Computed values

Crystal & Space group & Case & Theory & Calculated band gap [eV] \\
\hline
W3MoSe8 & Pmm2 & +4.5% biaxial strain in the (010) plane, other dimensions held & GLLB-SC & 0.83 \\
Ti3CoPd2Ge3 & Amm2 & +1% uniaxial strain along [100], other dimensions held & DFT-PBE & 0.00 \\
YSc2In2N5 & R-3m & -0.8% biaxial strain in the (0001) plane & DFT-PBE & 0.64 \\
Ag$_{2}$CdHgAs$_{2}$S$_{6}$ & P1 & - & DFT-r2SCAN & 1.65 \\